Crystal	Case	Functional	Remark	Result
glassy Fe–Si–B–P (57 at.% Fe, 20 at.% Si, 5 at.% B and 18 at.% P)	-	r2SCAN	a learned potential made the glass	harmonic vibrational heat capacity per unit mass at 100 K 0.247 J g⁻¹ K⁻¹; harmonic vibrational heat capacity per unit mass at 150 K 0.361 J g⁻¹ K⁻¹; harmonic vibrational heat capacity per unit mass at 200 K 0.430 J g⁻¹ K⁻¹; harmonic vibrational heat capacity per unit mass at 250 K 0.472 J g⁻¹ K⁻¹; harmonic vibrational heat capacity per unit mass at 300 K 0.498 J g⁻¹ K⁻¹; harmonic vibrational heat capacity per unit mass at 400 K 0.528 J g⁻¹ K⁻¹
glassy tin silicon oxide (Si/(Sn+Si) = 0.26)	-	r2SCAN+rVV10	a learned potential made the glass	harmonic vibrational heat capacity per unit mass at 500 K 0.507 J g⁻¹ K⁻¹; harmonic vibrational heat capacity per unit mass at 600 K 0.529 J g⁻¹ K⁻¹
melt-quenched amorphous W–Al–Ta (75 at.% W, 18 at.% Al and 7 at.% Ta)	-	r2SCAN	a learned potential made the glass; some cells are partly ordered; this method failed its lab check	thermal conductivity at 300 K 4.93 W/(m·K); electronic thermal conductivity at 300 K 4.42 W/(m·K); lattice thermal conductivity κL at 300 K 0.51 W/(m·K)
glassy TaHfOx (Ta:Hf = 91:9)	-	r2SCAN+rVV10	a learned potential made the glass	dielectric constant (electronic part) 4.34; zero-frequency dielectric constant 21.1
melt-quenched amorphous Co–Mo–P (69 at.% Co, 7 at.% Mo and 24 at.% P)	-	r2SCAN	a learned potential made the glass	density 8.11 g/cc
amorphous Si73H16B11 at 2.262 g/cm³	-	r2SCAN+rVV10	a learned potential made the glass	E 107.903 GPa; average coordination number 4.102; mean bond length ⟨d⟩ 2.276 Å; formation energy relative to the pure elements 0.258 eV per atom; p 1.148 GPa
glassy Ge–Sb–Se (18 at.% Ge, 20 at.% Sb and 62 at.% Se)	-	r2SCAN+rVV10	a learned potential made the glass	density 4.71 g/cc
glassy Sb–Te (52 at.% Sb and 48 at.% Te)	-	r2SCAN+rVV10	a learned potential made the glass; this method failed its lab check; its conductivities tend to be low	Allen–Feldman thermal conductivity κAF at T = 600 K 0.171 W/(m·K)
glassy Ge–Te–Se (43 at.% Ge, 21 at.% Te and 36 at.% Se)	-	r2SCAN+rVV10	a learned potential made the glass; this method failed its lab check; its conductivities tend to be low	Allen–Feldman thermal conductivity κAF at T = 600 K 0.168 W/(m·K)
glassy Si0.708N0.292:H (35 at.% H, ρ = 1.956 g/cm³)	-	r2SCAN	a learned potential made the glass	zero-frequency dielectric constant 7.580
melt-quenched amorphous Zr–B (62 at.% Zr and 38 at.% B)	-	r2SCAN	a learned potential made the glass	density 6.08 g/cc
amorphous Sc2O3	Hf on Sc's site	HSE06	this method failed its lab check; a learned potential made the glass	σ[ε(+1/0)] over sites, level referenced to the VBM 0.12 eV; σ[ε(0/-1)] over sites, level referenced to the VBM 0.30 eV
amorphous Ge17Se50Te33	-	r2SCAN+rVV10	a learned potential made the glass; this method failed its lab check; its conductivities tend to be low	harmonic Allen-Feldman heat conductivity at 300 K 0.128 W/(m·K); thermal diffusivity at 300 K 0.105 mm²/s
glassy Sn0.43Ga0.34Zn0.23Ox	-	r2SCAN+rVV10	a learned potential made the glass	density 5.953 g/cc; E 120.026 GPa; avg. CN of cations 5.128; mean bond length ⟨d⟩ 1.999 Å; formation energy relative to the pure elements -1.797 eV per atom
glassy Hf-doped ZrO2 (6 cation % Hf)	-	r2SCAN+rVV10	a learned potential made the glass; this method failed its lab check; its conductivities tend to be low	harmonic Allen-Feldman heat conductivity at 300 K 1.05 W/(m·K); thermal diffusivity at 300 K 0.413 mm²/s
glassy Si0.62Na0.2Li0.18Ox	-	r2SCAN+rVV10	a learned potential made the glass	Cahill-Pohl minimum thermal conductivity at 300 K 1.0 W/(m·K); high-temperature k_min from the Cahill model 1.1 W/(m·K); longitudinal elastic wave speed 5.33 km/s; vT 3.16 km/s